Computed values

r²SCAN run on ThCr2Si2-type Co₂LaSi₂ finished: density = 6.41 g/cm³, energy above competing phases = -68 meV/atom, cohesive energy = 5.19 eV/atom, states at Fermi level = 0.58 per eV per atom
r²SCAN run on Y₃O₄Cl [Cmcm] finished: density = 4.48 g/cm³, energy above competing phases = 13 meV/atom, cohesive energy = 6.83 eV/atom
r²SCAN run on LiCeO2 [P21/c] finished: density = 5.88 g/cm³, energy above competing phases = 12 meV/atom, cohesive energy = 5.82 eV/atom
r²SCAN run on YAu [Cmcm] finished: density = 9.98 g/cm³, energy above competing phases = -92 meV/atom, cohesive energy = 4.73 eV/atom, states at Fermi level = 0.71 per eV per atom
r2SCAN+rVV10 run on ZnHf₄N₂ [Cmcm] finished: density = 12.99 g/cm³, energy above competing phases = 9 meV/atom, cohesive energy = 6.72 eV/atom, states at Fermi level = 0.26 per eV per atom
r²SCAN run on Nb₅Se₂S₂ [C2/m] finished: density = 7.02 g/cm³, energy above competing phases = 17 meV/atom, cohesive energy = 5.71 eV/atom, states at Fermi level = 0.52 per eV per atom
r2SCAN+U run on infinite-layer SrCuO2 [P4/mmm] finished: density = 5.76 g/cm³, energy above competing phases = 11 meV/atom; vs experiment: SrCuO2 (Cmcm): density = 5.32 g/cm³ (single crystal, X-ray density)
r2SCAN+U run on InNi₂SbO₆ [R3] finished: density = 6.73 g/cm³, energy above competing phases = 3 meV/atom
r²SCAN run on GaScO₃ [R3̄] finished: density = 5.08 g/cm³, energy above competing phases = 56 meV/atom, cohesive energy = 5.99 eV/atom
r²SCAN run on CdCaO₂ [Pnma] finished: density = 5.62 g/cm³, energy above competing phases = 99 meV/atom, cohesive energy = 4.35 eV/atom
r2SCAN+rVV10 run on HoRbP₂O₇ [P2₁/c] finished: density = 4.10 g/cm³, energy above competing phases = 21 meV/atom
r²SCAN run on zincblende MgTe finished: density = 3.73 g/cm³, cohesive energy = 3.05 eV/atom; vs experiment: MgTe (phase not stated): cohesive energy = 571 kJ/mol (heats of formation); MgTe (wurtzite, P63mc): density = 3.85 g/cm³